Simulation summary

Within PET-OMat-S (machine-learned potential), tetragonal Nb2TiCN2 (I4mm, #107) (+0.8% uniaxial deformation along [001]) is found to have a strain energy of 0.982 meV/atom and a uniaxial stress σ (positive in tension) of 3.604 GPa.
monoclinic HfCe3O8 (C2/m, #12) was studied in DFT (LDA) (remark: doubtful), where its effective mass of electrons equals 6.33 m_e.
trigonal ZnCdTe2 (P3m1, #156) was studied in SCAN, where its cell volume per atom equals 31.2 Å³ per atom.
In experiments on GaInO3 (β-Ga2O3 type, C2/m), the band gap is 3.3 eV (approximate). Within PBE0@PBE, rhombohedral GaInO3 (R32, #155) is found to have a calculated VBM–CBM gap of 3.95 eV.
When SrHfO3 (orthorhombic perovskite, Pnma) is measured, the longitudinal speed of sound is 6.118 km/s (ceramic, 298 K, 91% dense, ultrasonic pulse-echo), the transverse speed of sound is 3531 m/s (ceramic, 298 K, 91% dense, ultrasonic pulse-echo) and the Debye temperature is 490 K (ceramic, from elastic constants, 91% dense, ultrasonic pulse-echo). cubic SrHfO3 (Pm-3m) was studied in DFT-PBE, where its Voigt-Reuss-Hill Poisson ratio ν_VRH equals 0.238, its longitudinal wave speed cL in a polycrystal equals 6.330 km/s, its speed of sound (shear waves, polycrystal) equals 3.713 km/s and its ΘD (elastic) equals 507.7 K.
Within PBE+D3(BJ), HfPtS4 (P2/m) (-3.6% biaxial strain in the (100) plane, other dimensions held) (remark: doubtful) is found to have a mean electronic dielectric constant ε∞ of 14.78 and a static refractive index n(0) averaged over directions of 3.844.
Within PET-MAD-S 1.6 (machine-learned potential), rhombohedral Zn4SeTe3 (R3m, #160) is found to have a cell volume per atom of 27.1 Å³ per atom.
Within CHGNet 0.3.0 (machine-learned potential), TiVO4 (R-3m) is found to have a lowest q = 0 optical phonon frequency ν_opt (minus sign if imaginary) of -173.4 1/cm.
Within DFT-PBEsol, alpha-Si3N4 (-1.5% uniaxial deformation along [11-20]) is found to have a directionally averaged hole effective mass (harmonic mean) of 1.404 m_e, a strain energy of 2.539 meV/atom and a uniaxial stress σ (positive in tension) of -5.010 GPa.
An atomically thin sheet of SbVSe4 was studied in DFT-PBEsol (remark: not the ground state), where its calculated VBM–CBM gap equals 0.00 eV.
Within DFT-PBEsol, rhombohedral GaInNi4Mn2 (R-3m, #166) (-3.6% uniaxial deformation along [1-100]) is found to have a cell volume per atom of 12.4 Å³ per atom.
Within DFT-r2SCAN, monoclinic Al2ScB5N8 (Cm, #8) is found to have a cell volume per atom of 7.9 Å³ per atom.